LAK on r²SCAN geometries gives an O atom (bonded to 2 In, 1 Ga and 1 Zn; 2.83 Å from the defect) at an O vacancy holding one H (charge +1; as H on metal; the missing O was bonded to 2 In and 1 Ga; nearest metals In at 2.1 Å, In at 2.3 Å, Ga at 2.7 Å, Zn at 3.0 Å and Ga at 3.2 Å) in amorphous In-Ga-Zn oxide (In:Ga:Zn = 2:1:3) (remark: such values missed their lab check; a learned potential made the glass; includes a lasting rearrangement of the glass) a ¹⁷O QCC (C_Q) of -3.25 MHz.

RPBE//rev-vdW-DF2 gives the reaction AlH3(N(CH3)3)* → AlH3* + N(CH3)3* on Al-terminated RuAl(100) precovered with 22.3 Ru per nm² (1.07 nm² cell) (remark: the layer has a lower arrangement that the search missed; the program warned about an electronic state; the layer is metastable) an ETS relative to the gas-phase reactant of -2.69 eV and an ETS(covered) − ETS(clean), both relative to the gas phase of -2.02 eV.

HISS gives oxygen interstitial close to the amorphous HfO2/amorphous InGa3Zn2O8 interface (0.1 Å into the amorphous HfO2 from interface 2, bonded to 1 Hf + 2 O at charge +2, bonded to 2 Hf + 1 In at charge -2, Fermi level at the VBM of amorphous InGa3Zn2O8, against O2 molecules) (remark: one site in one model; not checked against measurements) a defect formation energy in charge state +2 of -1.85 eV, a defect formation energy in charge state +1 of -0.67 eV, a defect formation energy in charge state 0 of 0.50 eV and a defect formation energy in charge state -1 of 3.41 eV.

DD-PBE0 on HSE06 geometries predicts that Ca on Hf's site next to Ta on Hf's site in monoclinic HfO2 (space group P21/c) (charge 0, spin 1/2, about C1 symmetry, nucleus: Hf with 7 O at 2.03 to 2.23 Å, 3.2 Å from the atom with the most spin) (remark: this charge is never the stable one) has an atomic spin population (Voronoi partitioning) of -0.003 electrons.

rev-vdW-DF2//r²SCAN+rVV10 predicts that the reaction Zr(NMe3)2* + 4 F* → ZrF4(NMe3)2(g) at the added Zr atom (originally bonded to 6 F) on β-ZrF4(100) bearing one additional ZrF4 unit (1.54 nm² cell) (remark: not checked against measurements) has an etch product desorption energy of 1.82 eV.

DD-PBE0 on HSE06 geometries gives a Zr substitutional on Ga (ZrGa) in zinc-blende GaP (space group F-43m, #216) (charge -1, spin 1, about Td symmetry, nucleus: Zr with 4 P at 2.51 to 2.52 Å, part of the defect and with the most spin) (remark: hardly checked against measurements for such a metal; a mean over unlike nuclei or directions; the orbital term is left out, and may be large; the isotropic part lacks core polarization) an axial hyperfine parameter b of ⁹¹Zr (defined by A∥ = a + 2b) of 0.00 MHz.

RPBE on rescaled rev-vdW-DF2 geometries predicts that F out-diffusion at the Co/Si-terminated CoSi2(110) surface (the most weakly bound atom of an adsorbed layer of 9.9 F atoms/nm² (8 per cell), with the others left on the surface, from its most stable site up to 2.15 Å deep to that on the surface) (remark: not checked against measurements; the shallow and deep sites lie at nearly one depth; the layer reconstructs the surface, and other reconstructions may be lower; the saddle leads to a state with another adatom moved; not the effective barrier, as the route passes a lower minimum that would trap the atom) has a saddle-point energy relative to the initial site, ZPE not included of 0.16 eV.

rev-vdW-DF2 gives the reaction SiCH3* + H* → CH4* + Si* on Sc/Si-terminated ScSi(010) (axes c < a < b) (remark: this method missed its lab check; only an estimate, as no saddle converged) a reaction barrier referenced to the separately adsorbed reactants of 1.08 eV.

RPBE ΔSCF on r²SCAN+rVV10 geometries predicts that a C atom (in CF; bonded to F, and to 4 W of the surface) of reacted CF3 (split into CF (on W) and 2 × F (on W)) on bare W(110) (coverage 0.88 per nm²) (remark: its lab check passed, but had no case like this; other products may be lower) has a C 1s core-level binding energy (CLBE, Fermi-level reference, aligned to one measured peak) of 284.59 eV.

DFT-PBEsol predicts that the band of the bend of OH bonded to Si (the lower in wavenumber of 2 such; one mode per cell) at the reacting site after the step Mg-O-H* + Hf(NMe2)4 → Mg-O-Hf(NMe2)3* + HNMe2 (earlier: MgCp2 binds at O-H and loses Cp as CpH, then H2O replaces the grafted group's Cp with OH, releasing CpH) on α-cristobalite SiO2(101) surface with 4.9 single silanol groups per nm² (1.6 nm² cell) (remark: not checked against measurements; the product may have lower forms; rough, from few k-points) has an IR intensity per cell summed over both in-plane directions of 170 km/mol.

DFT-r2SCAN predicts that the Si-O pair (Si_Zr–O_i) in baddeleyite (ZrO2) (charge +1, at a 3-fold site of O, C1 symmetry, atom: the defect's O, with 1 O, 1 Si and 1 Zr as neighbours) has an on-site IFC along the stiffest principal axis (rest of the lattice fixed) of 35.9 eV/Å², an intermediate principal value of the onsite force-constant tensor Φii (all other atoms clamped) of 14.5 eV/Å² and a minimum principal value of the onsite force-constant tensor Φii (all other atoms clamped) of 4.23 eV/Å².

DFT-HSE06 gives Bi on Ge's site next to P on Ge's site in diamond-cubic Ge (space group Fd-3m) (at the measured lattice, charge +1, spin 1/2, about Cs symmetry, nucleus: Ge with 4 Ge at 2.43 to 2.44 Å, 3.76 Å from the atom with the most spin, mean of 2 alike) (remark: this charge is never the stable one; rough, as it's sensitive to the k-mesh; the isotropic part lacks core polarization) a principal HFCC A(⁷³Ge), smallest in magnitude of -9.52 MHz, an intermediate-magnitude principal value of the ⁷³Ge hyperfine tensor of -9.88 MHz and a ⁷³Ge principal hyperfine coupling constant (largest in magnitude) of -10.5 MHz.

HSE06 on r²SCAN+rVV10 geometries gives h-BN-like ZnO with 2.08% Sn and 2.08% compensating vacancies on the cation sublattice, constrained to be planar (stress-free, one quasi-random Zn46SnO48 cell) (remark: not checked against measurements) an energy difference from the wurtzite phase, E − E_wurtzite of 97.2 meV per formula unit.

optB88-vdW//rev-vdW-DF2 gives the reaction Rh(EtCp)(chd)* → Rh(chd)* + (EtCp)* on Rh(211) precovered with 7.9 O per nm² (1.78 nm² cell, chd: 1,3-cyclohexadiene) (remark: the same calculation in rev-vdW-DF2 missed its lab check on clean surfaces' barriers; a lower path may have been missed) an ETS relative to the gas-phase reactant of -0.83 eV.

ωB97M-V//ωB97X-D3(BJ) predicts that the gas-phase dissociation TaCl4(hfac)⁻ → TaCl4 + hfac⁻ (hfac: hexafluoroacetylacetonato) (remark: not checked against measurements) has a 0 K dissociation energy of 3.48 eV.

B3LYP-D4/C-PCM with no outer waters predicts that aqueous [Hf(C6H5O)(OH)(H2O)6]²⁺ (dodecahedral, singlet, ligand bound by 1 phenolic O; ligand, in any protonation state: phenolate) has a Hf–O bond length to the phenolic donor of 2.013 Å, a bond length R(Hf–OH) of 2.011 Å, a minimum Hf–O(H2O) bond distance of 2.278 Å and a longest Hf–O(aqua) distance of 2.372 Å.